The (F(O) + Al(Hf)) complex in m-hafnium dioxide was studied in r²SCAN, where its binding energy (positive if they attract) (Al_Hf(0) + F_O(+1) → Al_Hf–F_O(+1)) equals 0.21 eV and its binding energy (positive if they attract) (Al_Hf(-1) + F_O(+1) → Al_Hf–F_O(0)) equals 0.63 eV.